[vdW-DF-C09] WAl5 in P6322, no. 182, Sb(Al) (site 1 of 3), 1 in every 30 substituted: density of electronic states g(E) within roughly 0.4 eV on either side of the Fermi level = 0.244 states/eV per atom
[HSE12s] Co2Ni2GeSi3 in Pm, no. 6, Pt(Co) (10-fold site), 1 in every 8 substituted: density of electronic states g(E) within roughly 0.4 eV on either side of the Fermi level = 0.172 states/eV per atom